Calculated properties

[rev-vdW-DF2//r2SCAN+rVV10] clean W(110), reaction [C4H10O3P]H* + Hf(NMe2)4 → [C4H10O3P]Hf(NMe2)3* + HNMe2 (Hf(NMe2)4 = tetrakis(dimethylamido)hafnium) at a full inhibitor layer of butylphosphonic acid (bound by BuPO3H2 → PC4H10O3* + ½ H2; 5.4 per nm²), less one molecule per cell,, slab cell with a surface area of 1.48 nm² (remark: not checked against measurements; the reference layer relaxed to a lower form): transition-state energy relative to the separated reactants = 1.03 eV, ΔE‡ (from the adsorbed state) = 1.64 eV
[optB88-vdW//r2SCAN+rVV10] amorphous Si₃N₄ surface with 4.3 NH₂ nm⁻² and 4.3 NH nm⁻², reaction [C4H11N]* + MoCl5 → [C4H11N]·MoCl5 at a full inhibitor layer of butylamine (bound by BuNH2 → C4H11N*; 1.7 per nm²), less one molecule per cell,, slab cell with a surface area of 1.16 nm² (remark: not checked against measurements; its edge-sharing tetrahedra may be unusually reactive; one patch of a glass that a learned potential made; the slab has a lower form): transition-state energy relative to the separated reactants = 0.08 eV, ΔE‡ (from the adsorbed state) = 2.06 eV, reaction energy before product desorption, relative to the separated reactants = -0.46 eV, E(separated products) − E(separated reactants) = 0.90 eV
[rev-vdW-DF2//r2SCAN+rVV10] bare Cu(111), reaction Hf(NEtMe)4 → Hf(NEtMe)3* + NEtMe* (Hf(NEtMe)4 = tetrakis(ethylmethylamido)hafnium) at a full inhibitor layer of ethanol (bound by EtOH → C2H5O* + ½ H2; 4.7 per nm²), 1.48 nm² cell (remark: not checked against measurements; from a constrained structure, not a true saddle; the inhibitors move aside, over an unknown barrier): transition-state energy relative to the separated reactants = 0.54 eV, ΔE‡ (from the adsorbed state) = 1.17 eV, inhibitor-induced shift in transition-state energy (inhibited minus uninhibited surface, each at its best site) = 1.40 eV
[optB88-vdW//r2SCAN+rVV10] a-Al₂O₃ (7.2 OH/nm²), reaction O-[C4H12NSi]* + Hf(NMe2)4 → O-Hf(NMe2)3* + [C4H12NSi]NMe2 (Hf(NMe2)4 = tetrakis(dimethylamido)hafnium) at a full inhibitor layer of bis(dimethylamino)dimethylsilane (bound by SiMe2(NMe2)2 + H* → SiC4H12N* + C2H7N; 1.8 per nm²), less one molecule per cell,, slab cell with a surface area of 1.11 nm² (remark: not checked against measurements; from a constrained structure, not a true saddle; one patch of a glass that a learned potential made; the slab has a lower form): transition-state energy relative to the separated reactants = -0.03 eV
[r2SCAN+rVV10] clean Ru(0001), reaction Ru(C6H6)(chd) → C12H13Ru* + H* (by C-H scission; Ru(C6H6)(chd) = (benzene)(1,3-cyclohexadiene)ruthenium) at a full inhibitor layer of butanethiol (bound by BuSH → C4H9S* + ½ H2; 5.7 per nm²), less one molecule per cell,, slab cell with a surface area of 1.57 nm² (remark: not checked against measurements; an unconfirmed saddle): transition-state energy relative to the separated reactants = 0.82 eV, ΔE‡ (from the adsorbed state) = 1.48 eV, inhibitor-induced shift in transition-state energy (inhibited minus uninhibited surface, each at its best site) = 3.94 eV
[optB88-vdW//r2SCAN+rVV10] TiN(100) (clean surface), reaction [C4H7O]* + Ru(PhEt)(Et-chd) → [C4H7O]Ru(PhEt)* + Et-chd (Ru(PhEt)(Et-chd) = (1-ethyl-1,4-cyclohexadiene)(ethylbenzene)ruthenium) at a full inhibitor layer of butanal (bound by butanal → C4H7O* + ½ H2; 5.6 per nm²), slab cell with a surface area of 1.78 nm² (remark: not checked against measurements; from a constrained structure, not a true saddle): transition-state energy relative to the separated reactants = 4.29 eV
[HSE06-D3(BJ)//r2SCAN+rVV10 with a CCSD(T) cluster correction] α-cristobalite SiO₂(101) surface with a coverage of 4.9 F/nm², etch step (*O)3SiF + Cl(g) → (*O)2SiClF + *O• (Cl• breaking the Si-O back bond, from the Si side), 1.63 nm² slab model (remark: this method missed its lab check on barriers; a lower path may exist; semilocal DFT tends to lower or remove radicals' barriers; without the halogen atom's spin-orbit coupling): transition-state energy relative to the separated reactants = 1.90 eV
[rev-vdW-DF2//r2SCAN+rVV10] clean Mo(110), reaction [C6H5N]H* + Mo(NMe2)4 → [C6H5N]Mo(NMe2)3* + HNMe2 (Mo(NMe2)4 = tetrakis(dimethylamido)molybdenum) at a full inhibitor layer of aniline (bound by aniline → C6H6N* + ½ H2; 2.6 per nm²), slab cell with a surface area of 1.54 nm² (remark: not checked against measurements): transition-state energy relative to the separated reactants = 1.14 eV, ΔE‡ (from the adsorbed state) = 1.81 eV, reaction energy before product desorption, relative to the separated reactants = -0.02 eV, E(separated products) − E(separated reactants) = 0.09 eV
[optB88-vdW//r2SCAN+rVV10] amorphous TiO2 with 4.1 OH per nm², reaction [C6H6N]* + MoCl5 → Cl* + [C6H6N]MoCl4 at a full inhibitor layer of aniline (bound by aniline + OH* → C6H6N* + H2O; 2.7 per nm²), less one molecule per cell,, 1.46 nm² cell (remark: not checked against measurements; from a constrained structure, not a true saddle; one patch of a glass that a learned potential made; the products lie above the transition state): transition-state energy relative to the separated reactants = -1.73 eV
[rev-vdW-DF2//r2SCAN+rVV10] a-InGaZnO₄ (6.9 OH/nm²), reaction O-[C3H9Si]* + Ru(EtCp)2 → O-Ru(EtCp)* + [C3H9Si]EtCp (Ru(EtCp)2 = bis(ethylcyclopentadienyl)ruthenium) at a full inhibitor layer of (dimethylamino)trimethylsilane (bound by SiMe3(NMe2) + H* → SiC3H9* + C2H7N; 3.4 per nm²), slab cell with a surface area of 1.16 nm² (remark: not checked against measurements; from a constrained structure, not a true saddle; one patch of a glass that a learned potential made; the slab has a lower form): transition-state energy relative to the separated reactants = 5.51 eV